[r2SCAN meta-GGA] trigonal PdGeF₆ [P3̄1c]: m_h (∥ ab) = 47 m₀, hole eff. mass (c direction) = 8.1 m₀
[r2SCAN+SOC] orthorhombic barium yttrium silver sulfide (BaYAgS₃) [Cmcm]: spin splitting of the valence band = 0.00 meV, spin-splitting coefficient α_VB = 0.00 eV Å, conduction-band spin splitting = 0.00 meV, conduction band spin splitting parameter α_c = 0.00 eV Å
[r2SCAN+U+rVV10] monoclinic cesium potassium manganese iodide (CsKMnI₄) [P2₁/m]: density of states effective mass for electrons = 11 m₀, effective density of states in the conduction band at 300 K = 9.2e+20 cm^-3, energy offset of the next same-spin conduction band = 0.00 eV, hole effective mass = 1.7 m₀, m_dh* = 2.7 m₀, N_V (300 K) = 1.1e+20 cm^-3
[r2SCAN meta-GGA] orthorhombic sodium lithium molybdenum oxide (NaLiMoO₄) [Cmcm]: density of states effective mass for electrons = 7.1 m₀, effective density of states in the conduction band at 300 K = 4.8e+20 cm^-3, ΔE to next CB = 0.04 eV, hole effective mass = 3.1 m₀, m_dh* = 4.7 m₀, N_V (300 K) = 2.6e+20 cm^-3
[r2SCAN meta-GGA] hexagonal intermetallic CaLaRh₄Sn₂ [P6̄m2]: N_3d(E_F) of Ca in states/(eV·Ca atom) = 0.31, N_5d(E_F) of La in states/(eV·La atom) = 0.50, N_4f(E_F) of La in states/(eV·La atom) = 0.042, N_4d(E_F) of Rh in states/(eV·Rh atom) = 0.51, N_5s(E_F) of Sn in states/(eV·Sn atom) = 0.046, N_5p(E_F) of Sn in states/(eV·Sn atom) = 0.48
[r2SCAN meta-GGA] hexagonal intermetallic TiNi₄Pt [P6/mmm]: CIE 1976 lightness = 85, colour parameter a* = -1, b* value = 2, C* = 2
[r2SCAN meta-GGA] Ni13Al2 [P-1]: d ln μ/d ln V of the magnetic moment μ = 1.51, B = 204 GPa
[r2SCAN shifted to the HSE06 gap] triclinic calcium bismuth oxide (Ca₂Bi₂O₅) [P1̄]: long-wavelength refractive index = 2.11, high-frequency relative permittivity = 4.45, refractive index n (λ = 589 nm) = 2.19, Δn (long-wavelength limit) = 0.074, optical birefringence at 589 nm = 0.089, Abbe number = 19
[r2SCAN meta-GGA] tetragonal intermetallic Sc₃NbCo₄ [I4/mmm]: d ln μ/d ln V of the magnetic moment μ = 1.65, B = 125 GPa
[r2SCAN meta-GGA] orthorhombic zirconium titanium nitride (ZrTi₂N₄) [Cmcm]: average atomic basin volume of zirconium from Bader analysis = 10.4 Å³, average atomic basin volume of titanium from Bader analysis = 7.2 Å³, average atomic basin volume of nitrogen from Bader analysis = 12.0 Å³
[r2SCAN meta-GGA] hexagonal intermetallic BaCuAu [P6̄m2]: heat of formation = -0.47 eV atom⁻¹
[r2SCAN meta-GGA] tetragonal cobalt rhodium zinc germanide (CoRh₄Zn₂Ge) [P4/mmm]: shortest Rh–Ge distance = 2.57 Å, shortest Rh–Zn distance = 2.57 Å, shortest Co–Rh distance = 2.59 Å
[r2SCAN+SOC] monoclinic silver cadmium indium sulfide (AgCdInS₃) [Cm]: spin splitting of the valence band = 2 meV, spin-splitting coefficient α_VB = 0.17 eV Å, conduction-band spin splitting = 0.00 meV, conduction band spin splitting parameter α_c = 0.07 eV Å
[r2SCAN meta-GGA] orthorhombic lanthanum ruthenium iridium boride (LaRu₂IrB₂) [Cmmm]: bulk modulus B = 232 GPa
[r2SCAN+SOC] SrCl6F2 [P-1]: spin splitting of the valence band = 0.00 meV, spin-splitting coefficient α_VB = 0.00 eV Å, conduction-band spin splitting = 0.00 meV, conduction band spin splitting parameter α_c = 0.00 eV Å
[r2SCAN meta-GGA] monoclinic InGeO₃ [C2/c]: volume = 13.8 Å3/atom
[r2SCAN meta-GGA] T′-Eu₂CuO₄: magnetization M = 0.00 μB/atom
[r2SCAN meta-GGA] orthorhombic scandium indium telluride (Sc₅In₂Te₂) [Cmce]: magnetic moment at the In site = -0.03 μB
[r2SCAN+U] cubic BaSrCaFeO₆ [F4̄3m]: reflectivity for light of wavelength 450 nm = 36 %, reflectivity for light of wavelength 550 nm = 24 %, reflectivity for light of wavelength 633 nm = 18 %, reflectivity for light of wavelength 650 nm = 17 %
[r2SCAN meta-GGA] rhombohedral intermetallic CaY₃Rh₈ [R3m]: average Ca Bader charge = 1.31 e, average Y Bader charge = 1.68 e, average Rh Bader charge = -0.79 e
[r2SCAN shifted to the HSE06 gap] monoclinic cesium rhodium selenide (CsRh₅Se₈) [C2/m]: long-wavelength refractive index = 4.11, high-frequency relative permittivity = 16.9, refractive index n (λ = 589 nm) = 4.37, Δn (long-wavelength limit) = 0.415, optical birefringence at 589 nm = 1.267, direct absorption onset at α = 1 μm⁻¹ = 1.31 eV
[r2SCAN meta-GGA] monoclinic intermetallic ScCu₂Zn₂Ga₂ [C2/m]: unscreened intraband plasma energy = 5.20 eV, smallest principal value of unscreened ħω_p = 4.63 eV, energy of the lowest-lying plasmon = 14.13 eV, plasmonic FOM (−Re ε/Im ε) at 633 nm = 0.23, solar absorptivity of the opaque material = 35 %, VLT (10 nm film) = 23 %
[r2SCAN+rVV10] monoclinic PdH₂S₄O₁₄ [P2₁/c]: in-plane effective mass of holes = 2.7 m₀, m_dh* = 2.9 m₀, N_V (300 K) = 1.2e+20 cm^-3, energy offset ΔE to the next same-spin valence band = 0.10 eV, energy spacing ΔE between the α- and β-spin valence-band tops = 0.67 eV
[r2SCAN meta-GGA] tetragonal intermetallic La₂CuAu₄Ga₃ [P4̄m2]: computed E_gap = 0.00 eV